Simulation summary

- SiH₃I on Co/Si-terminated CoSi(100): detailed balance with unit sticking on optB88-vdW//rev-vdW-DF2 (remark: the same calculation in rev-vdW-DF2 missed its lab check on binding energies; some starts fell apart, so it may be short-lived) log10 of the rate constant for desorption in s⁻¹ at 200 °C -3.5, log10 of the rate constant for desorption in s⁻¹ at 300 °C 0.0, log10 of the rate constant for desorption in s⁻¹ at 400 °C 2.4
- BCl₃_ads on molybdenum (110): detailed balance with unit sticking on r2SCAN+rVV10//rev-vdW-DF2 (remark: the same calculation in rev-vdW-DF2 missed its lab check on binding energies) log10 of the rate constant for desorption in s⁻¹ at 200 °C -8.2, log10 of the rate constant for desorption in s⁻¹ at 300 °C -4.0, log10 of the rate constant for desorption in s⁻¹ at 400 °C -1.0
- surface-bound CH₃ on silicon-terminated NbSi₂(101̄2): detailed balance with unit sticking on rev-vdW-DF2 (remark: this method missed its lab check on binding energies) log10 of the rate constant for desorption in s⁻¹ at 200 °C -9.3, log10 of the rate constant for desorption in s⁻¹ at 300 °C -4.8, log10 of the rate constant for desorption in s⁻¹ at 400 °C -1.7
- surface-bound CH₃Cl on silicon-terminated TaSi₂(101̄2): detailed balance with unit sticking on rev-vdW-DF2 (remark: this method missed its lab check on binding energies) log10 of the rate constant for desorption in s⁻¹ at 200 °C 12.3, log10 of the rate constant for desorption in s⁻¹ at 300 °C 12.7, log10 of the rate constant for desorption in s⁻¹ at 400 °C 13.0
- CH₃I on Al/Ni-terminated NiAl(110): detailed balance with unit sticking on r2SCAN+rVV10//rev-vdW-DF2 (remark: the same calculation in rev-vdW-DF2 missed its lab check on binding energies) log10 of the rate constant for desorption in s⁻¹ at 200 °C 9.3, log10 of the rate constant for desorption in s⁻¹ at 300 °C 10.2, log10 of the rate constant for desorption in s⁻¹ at 400 °C 10.7
- Al(C₂H₅)₂I* on Al-terminated θ-CuAl₂(001): detailed balance with unit sticking on RPBE//rev-vdW-DF2 (remark: the same calculation in rev-vdW-DF2 missed its lab check on binding energies) log10 of the rate constant for desorption in s⁻¹ at 200 °C 12.3, log10 of the rate constant for desorption in s⁻¹ at 300 °C 13.2, log10 of the rate constant for desorption in s⁻¹ at 400 °C 13.8
- CpH on the Hf/N-terminated HfN(100) surface: detailed balance with unit sticking on optB88-vdW//rev-vdW-DF2 (remark: the same calculation in rev-vdW-DF2 missed its lab check on binding energies; the program warned about an electronic state) log10 of the rate constant for desorption in s⁻¹ at 200 °C -2.5, log10 of the rate constant for desorption in s⁻¹ at 300 °C 1.0, log10 of the rate constant for desorption in s⁻¹ at 400 °C 3.5
- Rh(EtCp)(cod) adsorbed on Rh(211), cod: 1,5-cyclooctadiene: detailed balance with unit sticking on optB88-vdW//rev-vdW-DF2 (remark: the same calculation in rev-vdW-DF2 missed its lab check on binding energies; some starts fell apart, so it may be short-lived) log10 of the rate constant for desorption in s⁻¹ at 200 °C -15.6, log10 of the rate constant for desorption in s⁻¹ at 300 °C -9.6, log10 of the rate constant for desorption in s⁻¹ at 400 °C -5.4